Calculated properties

r2SCAN run on orthorhombic yttrium aluminum silicide Y2AlSi2 (space group #71), indium-for-aluminum substitution, 25% In doping finished: density of states within about 0.4 eV of the Fermi level = 0.385 states/eV per atom
PBE run on orthorhombic cobalt magnesium zinc oxide CoMgZn3O5 (space group #44) (remark: doubtful) finished: density of states within about 0.4 eV of the Fermi level = 0.311 states/eV per atom, spin polarisation near the Fermi level = -83.82 %